DFT results

[r2SCAN+rVV10] Ni3IrGe2 (Pmc21, orthorhombic), aluminum substituting for germanium (next to 4 Ir and 5 Ni), sublattice concentration 1/8: ΔE_sub = -0.81 eV
[HSE06+D3(BJ)] monoclinic As2Se3 (P21/c, monoclinic), antimony substituting for selenium (site 2 of 3), sublattice concentration 1/24 (remark: doubtful: it includes the strain energy of another functional's geometry): ΔE_sub = 1.29 eV
[vdW-DF2] BaH5O3Cl (P4/nmm, tetragonal), strontium substituting for barium, sublattice concentration 1/4 (remark: doubtful: it includes the strain energy of another functional's geometry): ΔE_sub = 0.26 eV
[DFT-r2SCAN] Ga6Fe6Sc (C2/m, monoclinic), aluminum substituting for gallium (site 2 of 3), sublattice concentration 1/12: ΔE_sub = -0.21 eV
[optPBE-vdW] InPt7 (Fm-3m, cubic), lead substituting for indium, sublattice concentration 1/4: ΔE_sub = 1.16 eV
[DFT-PBEsol] ZnCd2Te3 (P1, triclinic), aluminum substituting for zinc (site 2 of 2), sublattice concentration 1/4: ΔE_sub = 0.86 eV
[DFT (LDA)] TlCaTeI, bromine substituting for iodine in a sheet, sublattice concentration 1/9 (remark: doubtful: it includes the strain energy of another functional's geometry): ΔE_sub = -0.51 eV
[DFT-r2SCAN] Ca8Sb5Te (I-4), Pb substituting for Sb (site 1 of 2), 1 in 10: ΔE_sub = 1.59 eV
[r2SCAN+D3(BJ)-ATM] Ag2ScMgF7 (Imm2, orthorhombic), bromine substituting for fluorine (site 1 of 6), sublattice concentration 1/28: ΔE_sub = 2.50 eV
[DFT-HSE06] gahnite (Al2ZnO4), sulfur substituting for oxygen, sublattice concentration 1/16: ΔE_sub = 4.79 eV
[DFT-r2SCAN] orthorhombic ZrSrO3 (Pnma, orthorhombic), tantalum substituting for zirconium, sublattice concentration 1/8: ΔE_sub = 2.61 eV
[DFT-r2SCAN] ScIrCoGa (F-43m), Zr substituting for Sc, 1 in 8: ΔE_sub = -0.30 eV
[DFT-r2SCAN] Sn2Pt4LaCa (P-6m2, hexagonal), indium substituting for tin, sublattice concentration 1/8: ΔE_sub = -0.01 eV
[DFT-HSE06] ordered Ta0.25Nb0.75Al3 (P2/m, monoclinic), gallium substituting for aluminum (site 1 of 6), sublattice concentration 1/24: ΔE_sub = 0.08 eV
[DFT-PBEsol] ordered KLiS0.5Se0.5 (P4mm, tetragonal), nitrogen substituting for sulfur, sublattice concentration 1/4: ΔE_sub = 5.10 eV
[DFT-PBEsol] Bi2SrO6 (P-31m, trigonal), copper substituting for bismuth, sublattice concentration 1/6: ΔE_sub = 3.77 eV